Relaxed structures from a DFT study of these cases:
- solid Ru(C10H16)(cod) (C10H16 has SMILES C=C[CH-]CCC(C)=C([CH2-])C); molecular crystal
- gaseous Ru(C10H16)(cod) (C10H16 has SMILES C=C[CH-]CCC(C)=C([CH2-])C)

They can include metastable forms, forms that only their symmetry keeps from distorting, and reference structures, such as a clean host or a free molecule. Many lattices were held, and may come from another functional.

The crystal (RuC18H28), relaxed in rev-vdW-DF2 with the lattice free:
{"group": "Pbca", "cell": {"a": 8.748, "b": 14.166, "c": 23.697}, "sites": [["C", "8c", 0.0285, 0.0727, 0.9135], ["C", "8c", 0.0311, 0.2394, 0.0559], ["C", "8c", 0.0326, 0.0394, 0.7978], ["C", "8c", 0.0411, 0.7488, 0.3239], ["C", "8c", 0.077, 0.1383, 0.8156], ["C", "8c", 0.0853, 0.5177, 0.4288], ["C", "8c", 0.0963, 0.1933, 0.1562], ["C", "8c", 0.1166, 0.5422, 0.3123], ["C", "8c", 0.1201, 0.1429, 0.8785], ["C", "8c", 0.1344, 0.1918, 0.0982], ["C", "8c", 0.1694, 0.0039, 0.6229], ["C", "8c", 0.1762, 0.6042, 0.0377], ["C", "8c", 0.1883, 0.1396, 0.195], ["C", "8c", 0.2004, 0.6877, 0.0774], ["C", "8c", 0.2265, 0.5159, 0.0682], ["C", "8c", 0.2341, 0.0418, 0.3455], ["C", "8c", 0.2405, 0.0756, 0.6555], ["C", "8c", 0.2414, 0.5522, 0.4096], ["H", "8c", 0.0188, 0.6754, 0.8315], ["H", "8c", 0.0206, 0.6859, 0.6925], ["H", "8c", 0.0344, 0.536, 0.7414], ["H", "8c", 0.0469, 0.5472, 0.4691], ["H", "8c", 0.0511, 0.6061, 0.5569], ["H", "8c", 0.0534, 0.1835, 0.5561], ["H", "8c", 0.0548, 0.2139, 0.0128], ["H", "8c", 0.0557, 0.5993, 0.0235], ["H", "8c", 0.0606, 0.74, 0.2784], ["H", "8c", 0.0861, 0.5432, 0.1427], ["H", "8c", 0.0913, 0.7294, 0.4357], ["H", "8c", 0.0996, 0.2151, 0.8946], ["H", "8c", 0.1064, 0.6001, 0.2823], ["H", "8c", 0.1204, 0.6837, 0.1132], ["H", "8c", 0.1471, 0.7308, 0.3463], ["H", "8c", 0.1473, 0.1376, 0.2387], ["H", "8c", 0.1623, 0.1008, 0.3303], ["H", "8c", 0.167, 0.0147, 0.4332], ["H", "8c", 0.1687, 0.5229, 0.8358], ["H", "8c", 0.1717, 0.1647, 0.7887], ["H", "8c", 0.175, 0.745, 0.5554], ["H", "8c", 0.1868, 0.6414, 0.1921], ["H", "8c", 0.2069, 0.083, 0.6998], ["H", "8c", 0.2212, 0.6409, 0.6354], ["H", "8c", 0.2378, 0.5433, 0.5415], ["H", "8c", 0.2434, 0.1301, 0.8843], ["H", "8c", 0.246, 0.6134, 0.9993], ["H", "8c", 0.2466, 0.1273, 0.4214], ["Ru", "8c", 0.0931, 0.037, 0.1348]]}

A free molecule (18 C, 28 H and 1 Ru atoms), relaxed in rev-vdW-DF2:
47
pbc="F F F"
H 0.884 -2.834 -0.543
H 1.729 -2.892 -2.107
H 2.5 -2.119 -0.711
H -1.035 -2.668 -2.772
H -2.379 -1.811 -1.997
H -1.195 -2.707 -1.007
H 0.176 -2.617 1.368
H 0.08 -2.019 3.02
H -0.325 1.927 3.626
H -0.897 0.268 3.604
H -2.13 -2.418 1.502
H -2.095 -1.124 2.687
H -1.875 2.68 2.042
H -2.83 1.397 2.787
H 3.583 1.333 -1.899
H 3.463 -0.053 -0.808
H 1.455 0.651 -3.03
H 2.564 -0.72 -3.034
H -0.877 3.34 -0.508
H 0.231 3.115 0.942
H -0.52 1.181 -2.787
H -2.101 0.522 -2.169
H 1.799 -0.821 1.376
H 1.346 1.422 2.104
H -2.457 -0.868 -0.202
H -2.69 1.456 0.131
H 2.394 1.66 0.553
H 0.86 2.44 -2.024
C 1.532 -2.262 -1.217
C -1.315 -2.064 -1.89
C -0.122 -1.74 1.965
C -0.661 1.124 2.95
C -1.624 -1.471 1.752
C -1.916 1.589 2.19
C 2.86 0.672 -1.382
C 1.964 -0.066 -2.37
C -0.032 2.802 -0.069
C -1.007 0.479 -2.106
C 0.749 -0.563 1.564
C 0.48 0.76 2.007
C -1.891 -0.465 0.638
C -2.042 0.925 0.837
C 1.97 1.442 -0.433
C 0.968 2.303 -0.945
C 0.944 -0.937 -1.639
C -0.445 -0.827 -1.879
Ru -0.072 0.579 -0.117
